Simulation summary

Calculations on Ta(110) [Im-3m] on a PdS(110) [P4_2/m] substrate with r2SCAN+rVV10 with HSE06 band edges (remark: this method failed a lab check: a barrier's change between two metals on one substrate) yield a Schottky barrier height for electrons of -0.0958 eV and a Schottky barrier height for holes of 0.977 eV. With r2SCAN+rVV10 with HSE06 band edges, we obtain for RuAl(100) [Pm-3m] on a Cu2HgGeS4(110) [I-42m] substrate (remark: this method failed a lab check: a barrier's change between two metals on one substrate) a Schottky barrier height for electrons of 0.321 eV and a Schottky barrier height for holes of 0.762 eV. With r2SCAN with HSE06 band edges, we obtain for the CoSi2–Si(001) interface (remark: this method failed a lab check: a barrier's change on adding atoms) a Schottky barrier height for electrons of 0.611 eV and a Schottky barrier height for holes of 0.508 eV. In experiments on CoSi2 on Si, the Schottky barrier for electrons is 0.65 eV (n-type Si) and the Schottky barrier for holes is 0.46 eV (p-type). With r2SCAN with HSE06 band edges, we obtain for the ScSi–CdS(10-10) interface (remark: this method failed a lab check: a barrier's change between two contacts on one III–V crystal; this method failed a lab check: a barrier's change between two nitrides or other such compounds on Si or Ge) a Schottky barrier height for electrons of -0.151 eV and a Schottky barrier height for holes of 2.31 eV. Calculations on Pa-3 PdAs2(110) on P63/mmc InSe(0001) with r2SCAN+rVV10 with HSE06 band edges (remark: this method failed a lab check: a barrier's change between two metals on one substrate) yield a Schottky barrier height for electrons of 0.0511 eV and a Schottky barrier height for holes of 1.07 eV. With r2SCAN+rVV10 with HSE06 band edges, we obtain for Cmcm YSi(001) on Pm-3m SrZrO3(100), fit 2 (remark: this method failed a lab check: a barrier's change between two metals on one substrate) a Schottky barrier height for electrons of 1.03 eV and a Schottky barrier height for holes of 3.82 eV. Calculations on Fe(110) [Im-3m] on a RuSi(110) [P2_13] substrate with r2SCAN+rVV10 with HSE06 band edges (remark: this method failed a lab check: a barrier's change between two metals on one substrate) yield a Schottky barrier height for electrons of 0.441 eV and a Schottky barrier height for holes of 0.256 eV. Calculations on W(110) [Im-3m] on a MoS2(0001) [P6_3/mmc] substrate with r2SCAN+rVV10 with HSE06 band edges (remark: this method failed a lab check: a barrier's change between two metals on one substrate) yield a Schottky barrier height for electrons of 0.697 eV and a Schottky barrier height for holes of 0.749 eV. With r2SCAN+rVV10 with HSE06 band edges, we obtain for Nb4AlC3(0001) [P6_3/mmc] on a RuGa2(001) [Fddd] substrate (remark: this method failed a lab check: a barrier's change between two metals on one substrate) a Schottky barrier height for electrons of 0.782 eV and a Schottky barrier height for holes of -0.193 eV. Calculations on monolayer MoSe2 on TaN(110) with r2SCAN+rVV10 with HSE06 band edges (remark: this method failed a lab check: a barrier's change between two contacts, against spectra) yield a Schottky barrier height for electrons of 0.591 eV and a Schottky barrier height for holes of 1.21 eV. Calculations on Fm-3m TiC(100) on Pn-3m SiC2N4(100), fit 2 with r2SCAN+rVV10 with HSE06 band edges (remark: this method failed a lab check: a barrier's change between two metals on one substrate) yield a Schottky barrier height for electrons of 2.47 eV and a Schottky barrier height for holes of 3.09 eV. Calculations on the HfB2–AlGaAs2(001) interface with r2SCAN with HSE06 band edges (remark: this method failed a lab check: a barrier's change between two contacts on one III–V crystal; this method failed a lab check: a barrier's change between two nitrides or other such compounds on Si or Ge) yield a Schottky barrier height for electrons of 0.590 eV and a Schottky barrier height for holes of 1.15 eV. Calculations on Cu(110) [Fm-3m] on a SrS(100) [Fm-3m] substrate, coincidence cell 2 with r2SCAN+rVV10 with HSE06 band edges (remark: this method failed a lab check: a barrier's change between two metals on one substrate) yield a Schottky barrier height for electrons of 0.779 eV and a Schottky barrier height for holes of 2.64 eV. Calculations on Al(110) [Fm-3m] on a Ca3SnO(110) [Pm-3m] substrate with r2SCAN+rVV10 with HSE06 band edges (remark: this method failed a lab check: a barrier's change between two metals on one substrate) yield a Schottky barrier height for electrons of 0.579 eV and a Schottky barrier height for holes of -0.338 eV. Calculations on Rh(001) on an orthorhombic perovskite-type LaScO3(100) substrate with r2SCAN+rVV10 with HSE06 band edges yield a Schottky barrier height for electrons of 2.64 eV. With r2SCAN+rVV10 with HSE06 band edges, we obtain for CrSb(10-10) [P6_3/mmc] on a Nd2S3(101) [Pnma] substrate (remark: this method failed a lab check: a barrier's change between two metals on one substrate; 4f levels left out) a Schottky barrier height for electrons of 0.303 eV and a Schottky barrier height for holes of 1.13 eV.